Simulation summary

CdBaOPo (P63mc), +2.25% biaxial strain parallel to (10-10)
functional: r²SCAN
remark: without LO-TO splitting
highest zone-center phonon frequency: 483 cm⁻¹

Ni3Ti3GeSi2 (P-62m)
functional: OFR2
density of states within about 0.2 eV of the Fermi level: 0.584 states/eV per atom

La2NiZnC (lanthanum nickel zinc carbide) (P4/mmm)
functional: PET-OMat-S (machine-learned potential)
formation energy: -0.28 eV per atom

Sr2MnCdO2Se2 (Cm)
functional: r²SCAN
density: 4.974 g/cm³
mean distance to the nearest neighbour: 2.273 Å
lattice constant a: 7.103 Å
lattice constant b: 4.104 Å
lattice constant c: 12.20 Å
β of the conventional cell: 90.07 °

Cd3ZnTe3Se (R3m)
functional: r²SCAN+D3(BJ)
volume: 31.1 Å³ per atom

CaYCuSe3 (Cmcm)
functional: HSE06
calculated smallest direct gap: 2.160 eV

Al5P2As2Sb (R3m)
functional: LDA
lowest optical phonon at the zone centre (negative if imaginary): 43.76 cm⁻¹

MgNa2SiS4 (I-42m)
functional: r²SCAN
remark: without LO-TO splitting
highest zone-center phonon frequency: 519 cm⁻¹

RuGe (ruthenium germanide) (R-3m)
functional: PBEsol
density of states within about 0.2 eV of the Fermi level: 1.218 states/eV per atom
mean Fermi velocity: 2.804 10⁵ m/s
Drude plasma energy (mean over directions): 5.034 eV
Drude plasma energy (in the basal plane): 5.388 eV
Drude plasma energy (along c): 4.238 eV
resistivity times mean free path, ρλ (mean over directions): 7.008 10⁻¹⁶ Ω m²

Sr2ZnO3 (strontium zinc oxide) (Pnma)
functional: PBEsol
mean electron effective mass: 0.32 electron masses

WMoN (tungsten molybdenum nitride) (P4/nmm)
functional: HISS+SOC
density of states within about 0.2 eV of the Fermi level: 0.330 states/eV per atom

TiSn2Te6 (titanium tin telluride) (P-31m)
functional: rVV10
remark: doubtful: it relaxed to a cell whose proportions differ from the given one's by over 8%
volume: 31.9 Å³ per atom

Al3GaSb2Bi2 (Fmm2), -3% strain along the [010] axis, no transverse cell relaxation
functional: PET-OMat-S (machine-learned potential)
lowest optical phonon at the zone centre (negative if imaginary): 45.57 cm⁻¹

Zn2Mg2TeS3 (Cm)
functional: PBEsol
mean electron effective mass: 0.19 electron masses

SnPb2O4 (tin lead oxide) (P1)
functional: PBE0
calculated band gap: 3.58 eV

Sc6Al2O (scandium aluminum oxide) (Fm-3m)
functional: PBEsol
resistivity at 300 K: 45.1 μΩ cm